A Ga atom (neighbours O at 1.83, 1.84 and 1.95 Å; H at 1.59 Å; nearest metal Ga at 3.04 Å; 1.59 Å from the defect) at an O vacancy holding two H (charge +2; as one H on metal and a hydroxyl; the missing O was bonded to 2 Ga and 1 Zn; nearest metals Ga at 1.8 Å, Zn at 2.0 Å, Ga at 2.7 Å, Zn at 3.1 Å and Zn at 3.6 Å) in InGaZnO₄ in a low-density amorphous state at 5.24 g/cm³ was studied in r2SCAN (remark: such values missed their lab check; a learned potential made the glass), where its ⁷¹Ga QCC (C_Q) equals 19.8 MHz and its η_Q equals 0.73.